Simulation summary

| formula | case | method | remark | result |
|---|---|---|---|---|
| the aqueous oxidation of the Si-Si bond of SiH-Si under the dimer of a nine-atom cage cut from Si(100) and capped with H (a cluster model of silicon) by HO2⁻ | 3 further explicit waters, etchant at 1 mol/L, an alternative to the lowest path found, multistep oxidation | PBE0-D3(BJ)/SMD//B3LYP-D4 | this method missed its lab check | Gibbs energy of activation at 25 °C taken as the largest increase from the reactants or any preceding minimum 42.0 kJ/mol |
| aqueous cleavage of the Si-H bond of Si(OSiH3)3-H (a cluster model of silicon's native oxide) by F⁻ with NH4⁺ | reactants plus 3 explicit H2O, preformed etchant complex conc. 1 M, associative mechanism | ωB97M-V/C-PCM//B3LYP-D4 | this method missed its lab check; B3LYP-D4 and ωB97M-V disagree, so the saddle may be misplaced | Gibbs energy of activation at 25 °C taken as the largest increase from the reactants or any preceding minimum 79.5 kJ/mol; log10(k_Eyring/s⁻¹) per bond at 25 °C with 1 mol/L pre-associated etchant -1.1 |
| aqueous Ge-Ge bond oxidation with H2O2 as the oxidant in the GeH(SiH3)2-GeH3 cluster used to model SiGe | microsolvated by 3 additional waters, 1 mol/L etchant, concerted oxidation | ωB97M-V/C-PCM//B3LYP-D4 | this method missed its lab check; B3LYP-D4 and ωB97M-V disagree, so the saddle may be misplaced; probably too high, as this functional overestimates saddles with a long O-O bond; ωB97M-V's barriers for Ge and SiGe are far above those from measured etch rates | Gibbs energy of activation at 25 °C taken as the largest increase from the reactants or any preceding minimum 182.1 kJ/mol; decadic logarithm of the Eyring–Polanyi rate per bond in s⁻¹ at 25 °C with etchant at 1 mol dm⁻³ -19.1 |
| the aqueous cleavage of the Ga-P bond of Ga(OH)2(H2O)-PH2 (a cluster model of GaP) by OH⁻ | 6 further explicit waters, etchant at 1 mol/L, hydrolysis | r2SCAN-D4/SMD//B3LYP-D4 | this method missed its lab check; the metal has fewer neighbors than in many solids, so may react far more easily than its film; the metal may hold too few waters; ωB97M-V's barriers on metals are below measured ones | Gibbs energy of activation at 25 °C taken as the largest increase from the reactants or any preceding minimum 82.8 kJ/mol; decadic logarithm of the Eyring–Polanyi rate per bond in s⁻¹ at 25 °C with etchant at 1 mol dm⁻³ -1.7 |
| Si–O bond cleavage by aqueous OH⁻ in the low-k organosilicate cluster model Si(CH3)2(OH)-OSi(OH)3 | microsolvated by 3 extra waters, 1 mol/L etchant, associative route | ωB97M-V/SMD//B3LYP-D4 | this method missed its lab check | Gibbs energy of activation at 25 °C taken as the largest increase from the reactants or any preceding minimum 77.1 kJ/mol; decadic logarithm of the Eyring–Polanyi rate per bond in s⁻¹ at 25 °C with etchant at 1 mol dm⁻³ -0.7; log10 k_Eyring (second order, per bond, k in L mol⁻¹ s⁻¹, dilute limit, 25 °C) 3.6 |
| HF2⁻ attack on the germanium model cluster Ge(GeH3)F2-H in water with cleavage of the Ge–H bond | plus 3 explicit H2O, etchant conc. 1 M, proceeding associatively on a path other than the lowest found | ωB97M-V/C-PCM//B3LYP-D4 | this method missed its lab check; rough, as a constrained structure stands in for a saddle; ωB97M-V's barriers for Ge and SiGe are far above those from measured etch rates | Gibbs energy of activation at 25 °C taken as the largest increase from the reactants or any preceding minimum 120.4 kJ/mol |
| aqueous cleavage of the Si-N bond of Si(NH2)3-N(SiH3)2 (a cluster model of silicon nitride) by NH2OH (by its O) | microsolvated by 3 extra waters, 1 mol/L etchant, associative route | ωB97M-V/C-PCM//B3LYP-D4 | this method missed its lab check; ωB97M-V's Si-N barriers are far below those from measured etch rates | Gibbs energy of activation at 25 °C taken as the largest increase from the reactants or any preceding minimum 85.5 kJ/mol; decadic logarithm of the Eyring–Polanyi rate per bond in s⁻¹ at 25 °C with etchant at 1 mol dm⁻³ -2.2 |
| the aqueous cleavage of the Si-Si bond of SiH2(OH)-Si(SiH3)2GeH3 (a cluster model of SiGe) by water | 3 further explicit waters, in pure water, direct path with no adduct | ωB97M-V/C-PCM//B3LYP-D4 | this method missed its lab check | Gibbs energy of activation at 25 °C taken as the largest increase from the reactants or any preceding minimum 83.0 kJ/mol; common logarithm of the transition-state theory (TST) rate per bond per second in pure water at 25 °C -1.7 |
| oxidation of the Si–Ge bond in the SiGe cluster model Si(GeH3)2(OH)-GeH3 by H2O2 in aqueous solution | 3 extra explicit H2O, [etchant] = 1 M, multistep oxidation, not the lowest path found | LC-ωPBE-D3(BJ)/SMD//B3LYP-D4 | this method missed its lab check; ωB97M-V's barriers for Ge and SiGe are far above those from measured etch rates | Gibbs energy of activation at 25 °C taken as the largest increase from the reactants or any preceding minimum 115.4 kJ/mol |
| the aqueous oxidation of the Si-Ge bond of SiH(OH)2-GeH3 (a cluster model of SiGe) by H2O2 | 3 further explicit waters, etchant at 1 mol/L, an alternative to the lowest path found, multistep oxidation | r2SCAN-D4/SMD//B3LYP-D4 | this method missed its lab check; ωB97M-V's barriers for Ge and SiGe are far above those from measured etch rates | Gibbs energy of activation at 25 °C taken as the largest increase from the reactants or any preceding minimum 61.9 kJ/mol |
| Ga-N bond-breaking step in wet etching by aqueous HF2⁻ (with GaN in alkali modeled as the [Ga(OH)3-NH2]⁻ cluster) | 3 added explicit waters, c(etchant) = 1 mol/L, via initial addition of the new group to the metal | PBE0-D3(BJ)/SMD//B3LYP-D4 | this method missed its lab check; continuum solvation is poor at so high a charge; the metal has fewer neighbors than in many solids, so may react far more easily than its film; the metal may hold too few waters; ωB97M-V's barriers on metals are below measured ones | Gibbs energy of activation at 25 °C taken as the largest increase from the reactants or any preceding minimum 17.5 kJ/mol; decadic logarithm of the Eyring–Polanyi rate per bond in s⁻¹ at 25 °C with etchant at 1 mol dm⁻³ 9.7 |
| Ge-H bond scission by HF in GeH(GeH3)2-H (a Ge model cluster) in water | no further explicit waters, etchant at 1 mol/L, direct path with no adduct | ωB97M-V/SMD//B3LYP-D4 | this method missed its lab check; ωB97M-V's barriers for Ge and SiGe are far above those from measured etch rates | Gibbs energy of activation at 25 °C taken as the largest increase from the reactants or any preceding minimum 169.2 kJ/mol; decadic logarithm of the Eyring–Polanyi rate per bond in s⁻¹ at 25 °C with etchant at 1 mol dm⁻³ -16.9; log10 k_Eyring (second order, per bond, k in L mol⁻¹ s⁻¹, dilute limit, 25 °C) -16.9 |
| F⁻-assisted Si–Ge hydrolysis step in the aqueous etching of SiGe (modeled by the SiH2(GeH3)-GeH3 cluster) | plus 3 explicit H2O, etchant conc. 1 M, proceeding associatively on a path other than the lowest found | r2SCAN-D4/SMD//B3LYP-D4 | this method missed its lab check; rough, as a constrained structure stands in for a saddle; ωB97M-V's barriers for Ge and SiGe are far above those from measured etch rates | Gibbs energy of activation at 25 °C taken as the largest increase from the reactants or any preceding minimum 94.2 kJ/mol |
| Si–N bond-breaking step in wet etching of silicon nitride by aqueous OH⁻ (Si(OH)-NH at one corner of a Si4(NH)6 cage cluster, H at the others) | microsolvated by 3 extra waters, 1 mol/L etchant, associative route | ωB97M-V/SMD//B3LYP-D4 | this method missed its lab check; ωB97M-V's Si-N barriers are far below those from measured etch rates | Gibbs energy of activation at 25 °C taken as the largest increase from the reactants or any preceding minimum 59.0 kJ/mol; decadic logarithm of the Eyring–Polanyi rate per bond in s⁻¹ at 25 °C with etchant at 1 mol dm⁻³ 2.5; log10 k_Eyring (second order, per bond, k in L mol⁻¹ s⁻¹, dilute limit, 25 °C) 4.3 |
| cleavage of the Si–H bond in Si(SiH3)F2-H (Si cluster model) by aqueous OH⁻ | plus 3 explicit H2O, etchant conc. 1 M, proceeding associatively on a path other than the lowest found | ωB97M-V/SMD//B3LYP-D4 | this method missed its lab check; rough, as a constrained structure stands in for a saddle | Gibbs energy of activation at 25 °C taken as the largest increase from the reactants or any preceding minimum 77.8 kJ/mol |
| cleavage of the Ge–Ge bond in GeH(GeH3)2-GeH3 (Ge cluster model) by HF in aqueous solution | 3 extra explicit H2O, [etchant] = 1 M, direct route, no adduct | LC-ωPBE-D3(BJ)/SMD//B3LYP-D4 | this method missed its lab check; ωB97M-V's barriers for Ge and SiGe are far above those from measured etch rates | Gibbs energy of activation at 25 °C taken as the largest increase from the reactants or any preceding minimum 177.0 kJ/mol; decadic logarithm of the Eyring–Polanyi rate per bond in s⁻¹ at 25 °C with etchant at 1 mol dm⁻³ -18.2 |
| Sc-O bond breaking by HCl(aq) in Sc2O3 modeled as a Sc(OH)F(H2O)-OSc(OH)2(H2O) cluster | 3 extra explicit H2O, [etchant] = 1 M (pre-associated), not the lowest path found, metal first coordinates the incoming group | LC-ωPBE-D3(BJ)/SMD//B3LYP-D4 | this method missed its lab check; the vibrations don't confirm a saddle; the metal has fewer neighbors than in many solids, so may react far more easily than its film; the metal may hold too few waters; ωB97M-V's barriers on metals are below measured ones; forms with a further bridge, which can be much lower, were left out | Gibbs energy of activation at 25 °C taken as the largest increase from the reactants or any preceding minimum 61.0 kJ/mol |
| reaction in which aqueous F⁻ cleaves the Si-H bond of Si(OH)2F-H | microsolvated by 3 extra waters, 1 mol/L etchant, associative route | LC-ωPBE-D3(BJ)/SMD//B3LYP-D4 | this method missed its lab check | Gibbs energy of activation at 25 °C taken as the largest increase from the reactants or any preceding minimum 84.9 kJ/mol; decadic logarithm of the Eyring–Polanyi rate per bond in s⁻¹ at 25 °C with etchant at 1 mol dm⁻³ -2.1 |
| aqueous Si-N bond scission in Si(NH2)F2-NH2 (a cluster representing silicon nitride) by HF in the presence of H3O⁺ | 3 extra explicit H2O, [preassociated etchant] = 1 M, associative alternative to the lowest-energy path found | PBE0-D3(BJ)/SMD//B3LYP-D4 | this method missed its lab check; rough, as a constrained structure stands in for a saddle; ωB97M-V's Si-N barriers are far below those from measured etch rates | Gibbs energy of activation at 25 °C taken as the largest increase from the reactants or any preceding minimum 74.0 kJ/mol |
| the aqueous cleavage of the Si-Ge bond of SiH2(OH)-GeH3 (a cluster model of SiGe) by water | 3 further explicit waters, in pure water, associative path | DLPNO-CCSD(T)/CBS//B3LYP-D4 plus ωB97M-V/SMD solvation | this method missed its lab check; ωB97M-V's barriers for Ge and SiGe are far above those from measured etch rates | Gibbs energy of activation at 25 °C taken as the largest increase from the reactants or any preceding minimum 100.9 kJ/mol; common logarithm of the transition-state theory (TST) rate per bond per second in pure water at 25 °C -4.9 |
| aqueous reaction Y(OH)2(H2O)-OSi(OH)3 + H3PO4 (Y–O cleavage, Y silicate cluster model) | 3 added explicit waters, c(etchant) = 1 mol/L, via initial addition of the new group to the metal | ωB97M-V/C-PCM//B3LYP-D4 | this method missed its lab check; rough, as its top isn't a saddle; the metal has fewer neighbors than in many solids, so may react far more easily than its film; the metal may hold too few waters; ωB97M-V's barriers on metals are below measured ones; forms with a further bridge, which can be much lower, were left out | largest free energy barrier at 25 °C measured from the reactants or any preceding on- or off-pathway minimum 94.2 kJ/mol; decadic logarithm of the Eyring–Polanyi rate per bond in s⁻¹ at 25 °C with etchant at 1 mol dm⁻³ -3.7 |
| aqueous Si-Si bond oxidation reaction SiHF2-SiH3 + H2O2 (cluster model of silicon) | 3 more waters included explicitly, 1 mol dm⁻³ etchant, oxidation proceeds stepwise | r2SCAN-D4/SMD//B3LYP-D4 | this method missed its lab check | Gibbs energy of activation at 25 °C taken as the largest increase from the reactants or any preceding minimum 23.6 kJ/mol; decadic logarithm of the Eyring–Polanyi rate per bond in s⁻¹ at 25 °C with etchant at 1 mol dm⁻³ 8.7 |
| aqueous cleavage of the Si-H bond of Si(SiH3)3-H (a cluster model of silicon) by water (helped by F⁻) | microsolvated by 3 extra waters, 1 mol/L etchant, associative route | ωB97M-V/SMD//B3LYP-D4 | this method missed its lab check | Gibbs energy of activation at 25 °C taken as the largest increase from the reactants or any preceding minimum 130.6 kJ/mol; decadic logarithm of the Eyring–Polanyi rate per bond in s⁻¹ at 25 °C with etchant at 1 mol dm⁻³ -10.1; log10 k_Eyring (second order, per bond, k in L mol⁻¹ s⁻¹, dilute limit, 25 °C) -10.1 |
| hydrolytic cleavage of the silicon–nitrogen bond of the SiCN model compound Si(CH3)(OH)2-NHSiH3 by H3O⁺ in aqueous acid | microsolvated by 3 extra waters, 1 mol/L etchant, associative route | ωB97M-V/SMD//B3LYP-D4 | this method missed its lab check; ωB97M-V's Si-N barriers are far below those from measured etch rates | Gibbs energy of activation at 25 °C taken as the largest increase from the reactants or any preceding minimum 40.7 kJ/mol; decadic logarithm of the Eyring–Polanyi rate per bond in s⁻¹ at 25 °C with etchant at 1 mol dm⁻³ 5.7; log10 k_Eyring (second order, per bond, k in L mol⁻¹ s⁻¹, dilute limit, 25 °C) 5.7 |
| F⁻ attack on a Si(SiH3)2(OH)-GeH3 cluster representing SiGe with Si–Ge bond rupture in aqueous medium | microsolvated by 3 extra waters, 1 mol/L etchant, associative route | ωB97M-V/C-PCM//B3LYP-D4 | this method missed its lab check; rough, as its top isn't a saddle; a lower path may exist; ωB97M-V's barriers for Ge and SiGe are far above those from measured etch rates | Gibbs energy of activation at 25 °C taken as the largest increase from the reactants or any preceding minimum 52.9 kJ/mol; decadic logarithm of the Eyring–Polanyi rate per bond in s⁻¹ at 25 °C with etchant at 1 mol dm⁻³ 3.5 |
| SiON wet-etch step in which HF2⁻ cleaves the Si-O bond of the model cluster Si(NH2)(OH)2-OSiH3 in water | second alternative to the lowest reaction path found, via an associative mechanism, 3 extra explicit waters, c(etchant) = 1 mol/L | ωB97M-V/SMD//B3LYP-D4 | this method missed its lab check | Gibbs energy of activation at 25 °C taken as the largest increase from the reactants or any preceding minimum 72.8 kJ/mol |
| Si-O bond cleavage in SiH3-OH by HF in aqueous solution | microsolvated by 3 extra waters, 1 mol/L etchant, associative route | PBE0-D3(BJ)/SMD//B3LYP-D4 | this method missed its lab check | Gibbs energy of activation at 25 °C taken as the largest increase from the reactants or any preceding minimum 50.1 kJ/mol; decadic logarithm of the Eyring–Polanyi rate per bond in s⁻¹ at 25 °C with etchant at 1 mol dm⁻³ 4.0 |
| aqueous cleavage of the B-N bond of B(OH)2-NHBH2 (a cluster model of boron nitride) by HF with H3O⁺ | 3 extra explicit H2O, [preassociated etchant] = 1 M, associative alternative to the lowest-energy path found | DLPNO-CCSD(T)/CBS//B3LYP-D4 plus ωB97M-V/SMD solvation | this method missed its lab check | Gibbs energy of activation at 25 °C taken as the largest increase from the reactants or any preceding minimum 67.9 kJ/mol |
| aqueous cleavage of the Si-B bond of Si(OH)3-BH3⁻ (a cluster model of boron-doped silicon) by water | direct pathway with no adduct intermediate, in pure water, 3 extra water molecules treated explicitly | DLPNO-CCSD(T)/CBS//B3LYP-D4 plus ωB97M-V/SMD solvation | this method missed its lab check | Gibbs energy of activation at 25 °C taken as the largest increase from the reactants or any preceding minimum 149.5 kJ/mol; common logarithm of the transition-state theory (TST) rate per bond per second in pure water at 25 °C -13.4 |
| Ge–H bond oxidation in Ge(GeH3)2(OH)-H (Ge cluster model) by aqueous HO2⁻ | microsolvated by 3 additional waters, 1 mol/L etchant, concerted oxidation | r2SCAN-D4/SMD//B3LYP-D4 | this method missed its lab check; B3LYP-D4 and ωB97M-V disagree, so the saddle may be misplaced; ωB97M-V's barriers for Ge and SiGe are far above those from measured etch rates | Gibbs energy of activation at 25 °C taken as the largest increase from the reactants or any preceding minimum 63.1 kJ/mol; decadic logarithm of the Eyring–Polanyi rate per bond in s⁻¹ at 25 °C with etchant at 1 mol dm⁻³ 1.7 |
| oxidation of the Ge–Si bond in the SiGe cluster model GeH(SiH3)2-SiH3 by H2O2 in aqueous solution | 3 extra explicit H2O, [etchant] = 1 M, multistep oxidation, not the lowest path found | r2SCAN-D4/SMD//B3LYP-D4 | this method missed its lab check; ωB97M-V's barriers for Ge and SiGe are far above those from measured etch rates | Gibbs energy of activation at 25 °C taken as the largest increase from the reactants or any preceding minimum 87.6 kJ/mol |
| aqueous cleavage of the Si-N bond of SiH(NH2)2-NHSiH3 (a cluster model of hydrogen-rich nitride or polysilazane) by F⁻ | microsolvated by 3 extra waters, 1 mol/L etchant, associative route | ωB97M-V/C-PCM//B3LYP-D4 | this method missed its lab check; ωB97M-V's Si-N barriers are far below those from measured etch rates | Gibbs energy of activation at 25 °C taken as the largest increase from the reactants or any preceding minimum 71.0 kJ/mol; decadic logarithm of the Eyring–Polanyi rate per bond in s⁻¹ at 25 °C with etchant at 1 mol dm⁻³ 0.4 |